Simulation summary

HF adsorbed at the bare (100) facet of ZrN, coverage 0.73 per nm², reacted: split into F (on Zr) and H (on Zr), 1 F-H bond opened; r2SCAN+rVV10 (remark: the program warned about an electronic state); d_min(F_ads-Zr_surf) 1.96 Å; d_min(H_ads-Zr_surf) 1.93 Å
CF₄ on clean monoclinic ZrO₂(1̄11), intact molecule, surface coverage 0.75 nm^-2; r2SCAN+rVV10; d_min(F_ads-Zr_surf) 2.67 Å; largest change in d(C–F) from the free to the adsorbed molecule 0.018 Å